Simulation summary

| compound | space group | system | functional | remark | result |
|---|---|---|---|---|---|
| HfN | Fm-3m | random distribution of F on the N sublattice, N-site fraction 24%, overall site fraction 12.0/100 | PBEsol | the lattice partly rebuilt itself on relaxing; a cell changed shape, which a film might not allow | typical distance from F to the nearest F 2.25 Å; typical distance from F to the nearest N 2.56 Å; typical distance from F to the nearest Hf 2.10 Å; typical distance from N to the nearest N 3.12 Å; typical distance from N to the nearest Hf 2.16 Å; typical distance from Hf to the nearest Hf 3.02 Å |
| a-GaZnO (Ga:Zn = 5:1) | - | O atom (bonded to 2 Ga at 1.77 to 1.80 Å), quenched structure 7, no defects | LAK on r2SCAN geometries | such values missed their lab check; a learned potential made the glass | quadrupole coupling C_Q of ¹⁷O -4.44 MHz |
| interstitial H near the interface of amorphous Al2O3 on SnO(001) | - | 0.0 Å into SnO from interface 1, bonded to 1 O in charge state +1 and to 1 Sn in charge state -1 | HISS | one site in one model; one charge is only metastable; its depth differs with its charge; the same calculation in HSE06 missed its lab check | transition level above valence band of SnO (+1/-1) 1.30 eV |
| missing O atom with 2 H atoms added, near the boundary of amorphous Hf₀.₅Zr₀.₅O₂ on amorphous SiO₂ | - | depth in a-Hf₀.₅Zr₀.₅O₂ = 1.2 Å, relative to interface 1 | TASK | one site in one model; shallow levels aren't counted; the passivant doesn't stay bonded at the defect; a nearby site is lower; a lower state of another sort isn't counted; its depth differs with its charge | stable charge with the Fermi level at the VBM of amorphous Hf0.5Zr0.5O2 4 e; stable charge with the Fermi level at the CBM of amorphous Hf0.5Zr0.5O2 2 e |
| single oxygen vacancy with an added NH unit near the amorphous HfO₂/amorphous In₂O₃ heterointerface | - | depth in a-In₂O₃ = 0.6 Å, relative to interface 1 | r2SCAN | one site in one model; the glass itself may hold the carrier; the passivant doesn't stay bonded at the defect; the defect moves or rebonds away from this site; includes a wider rearrangement of the stack; the same calculation in HSE06 missed its lab check | transition level above valence band of amorphous In2O3 (+6/+5) 0.35 eV; transition level above valence band of amorphous In2O3 (+5/+2) 0.69 eV |
| H₃O⁺-assisted hydrolysis of SiF₃–N(CH₃)SiH₃ (a cluster mimicking SiCN) at the Si–N bond in water | - | 3 added explicit waters, c(etchant) = 1 mol/L, associative path instead of the lowest path located | LC-ωPBE-D3(BJ)/SMD//B3LYP-D4 | this method missed its lab check; rough, as a constrained structure stands in for a saddle; ωB97M-V's Si-N barriers are far below those from measured etch rates | Gibbs energy barrier at 25 °C (largest rise from the reactants or any minimum reached first) 60.5 kJ/mol |
| α-cristobalite SiO2(101) with 4.9 single silanols per nm² | - | reaction O-SiH2(NHtBu)* + iPrOH → O-SiH2(OiPr)* + tBuNH2 (co-reactant's ligand exchange; following O-H* + SiH2(NHtBu)2 → O-SiH2(NHtBu)* + tBuNH2; the grafted Si is bonded to one O of the surface), 1.63 nm² cell | transition-state theory on rev-vdW-DF2//r2SCAN+rVV10 | r2SCAN+rVV10 missed its lab check on barriers; a higher saddle may lie on the way | log10 of the rate constant of crossing the barrier in s⁻¹ (from the adsorbed state, 100 °C) 3.2; log10 of the rate constant of crossing the barrier in s⁻¹ (from the adsorbed state, 200 °C) 5.1; log10 of the rate constant of crossing the barrier in s⁻¹ (from the adsorbed state, 300 °C) 6.3; log10 of the rate constant of crossing the barrier in s⁻¹ (from the adsorbed state, 400 °C) 7.1 |
| Si-I | - | Al at a substitutional site neighboring B at a substitutional site, net magnetization 1 μB (q = -1), 0 μB (q = -2) | DD-r2SCAN | the pair isn't bound at some charges; such barriers missed their lab check, and real ones can be far lower | classical capture barrier from the configuration-coordinate curves (electron capture at charge -1) 0.33 eV |
| 4H-SiC(000-1) with one H on each top C atom, after adsorbing 4.1 HCl per nm² | - | reaction HCl(g) → HCl(surface, split or whole), simulation cell with a 0.98 nm² cross-section parallel to the surface | HSE06//r2SCAN+rVV10 | r2SCAN+rVV10 missed its lab check on metals; a rebuilt layer, which a real surface needn't reach; on the hexagonally stacked one of this polytype's two terraces | mean reaction energy (from zero up to this coverage) -0.41 eV; mean reaction energy (from 3.1 per nm² up to this coverage) -0.20 eV |
| Si2N2O | Cmc21 | sinoite structure, axes c < b < a, in tension along [001], other stresses relaxed | RPBE | - | true tensile stress (at 15% tensile strain) 38.6 GPa; true tensile stress (at 17.5% tensile strain) 41.3 GPa; true tensile stress (at 20% tensile strain) 41.8 GPa; true tensile stress (at 21.2% tensile strain) 41.2 GPa; true tensile stress (at 22.5% tensile strain) 39.9 GPa |
| monoclinic ZrO₂ | P2₁/c | Pd dopant on a Zr site, charge -3, spin 1/2, about C1 symmetry, nucleus: Pd with 4 O at 2.09 to 2.26 Å, part of the defect and with the most spin | HSE06 | - | net spin on the atom (in its Voronoi cell) 0.766 electrons; net s spin on the atom (in its PAW sphere) -0.002 electrons; net d spin on the atom (in its PAW sphere) 0.769 electrons |
| w-AlN | - | Cr dopant on an Al site, charge +1, spin 1, about C3v symmetry, nucleus: N with 1 Cr at 1.89 Å and 3 Al at 1.93 Å, 1.89 Å from the atom with the most spin | DD-PBE0 on HSE06 geometries | - | isotropic ¹⁴N hyperfine coupling a -3.75 MHz; axial ¹⁴N hyperfine coupling b (A∥ = a + 2b) -1.18 MHz; quadrupole coupling eQVzz/h of ¹⁴N 0.86 MHz; net spin on the atom (in its Voronoi cell) -0.004 electrons |
| the reaction CH3CCH3* → CH3CCH2* + H* on Al-terminated Ni2Al3(10-11) | - | - | rev-vdW-DF2 | not checked against measurements | reaction energy (each species adsorbed separately) 0.09 eV |
| the transition state in the aqueous cleavage of the Ti-N bond of TiF3-NHTi(OH)3 (a cluster model of the oxidised surface of a nitride of Ti) by water | - | 3 further explicit waters, in pure water, hydrolysis; at this point: Ti-N breaks | B3LYP-D4/C-PCM | - | Ti-N distance (bond to the leaving group) 3.108 Å; magnitude of the imaginary frequency 58 cm-1 |
| Ga7AlAs8 | F-43m | interstitial Fe, an ordered alloy | HSE06 | a lower state may be missing; a further charge may be stable; this method missed its lab check | lowest stable charge 0.00 e |
| cubic rocksalt (B1) GaN with zinc and tungsten substituting 12.5% and 4.17% of the cations, respectively | - | zero stress, one Ga₄₀Zn₆W₂N₄₈ special quasirandom structure (SQS) | r2SCAN | the same calculation in r2SCAN+rVV10 missed its lab check | energy relative to the wurtzite phase 788.8 meV per formula unit |